{"formula": "PdCuIn4(100)", "sg": "I422", "case": "13.2 Å thin film", "xc": "r²SCAN+SOC", "work function φ [eV]": 4.18}
{"formula": "BaMgAg(100)", "sg": "I4/mmm", "case": "11.8 Å thin film", "xc": "r²SCAN+SOC", "work function φ [eV]": 2.84}
{"formula": "Au8InSn2(001)", "sg": "C2/m", "case": "19.3 Å thin film", "xc": "vdW-DF", "remark": "doubtful: the cells may differ in a second way, such as a distortion that only some of them made, so their differences needn't come from the stated change", "work function φ [eV]": 4.50}
{"formula": "Pd8Au2Te(100)", "sg": "C2/m", "case": "20.6 Å thin film", "xc": "DFT-PBEsol", "work function φ [eV]": 5.15}
{"formula": "PtSn4-type IrSn4(010)", "case": "11.5 Å thin film", "xc": "r²SCAN+SOC", "work function φ [eV]": 4.46}
{"formula": "TaMn(110)", "sg": "Pm-3m", "case": "6.4 Å thin film", "xc": "DFT-HSE06", "remark": "doubtful", "work function φ [eV]": 4.63}
{"formula": "VCoAs", "sg": "Pnma", "case": "(001) surface, 10.3 Å film", "xc": "DFT (LDA)", "work function φ [eV]": 4.23}
{"formula": "RuAl3(100)", "sg": "P4_2/mnm", "case": "9.7 Å thin film", "xc": "DFT (LDA)", "work function φ [eV]": 4.32}
{"formula": "CoCu2Al3(11-20)", "sg": "P3m1", "case": "4.1 Å thin film", "xc": "DFT-PBEsol", "work function φ [eV]": 4.27}
{"formula": "TiMnFeCo(110)", "sg": "F-43m", "case": "6.1 Å thin film", "xc": "DFT-r2SCAN", "remark": "doubtful", "work function φ [eV]": 4.58}
{"formula": "Ge2SbSe3", "sg": "P2_1/m", "case": "sheet, 2 layers thick", "xc": "DFT (LDA)", "work function φ [eV]": 4.99}
{"formula": "ordered HfZr0.5Ti0.5N(010)", "sg": "Amm2", "case": "11.2 Å thin film", "xc": "DFT-HSE06", "work function φ [eV]": 3.56}